Computed values

Q: What does r2SCAN give for Al2Mo (Cmcm) (face: (0 1 0))?
A: The γ_(010) for the most stable termination is 1.83 J m⁻² and the electron work function ϕ of the (010) facet in its energetically favoured termination is 4.38 eV.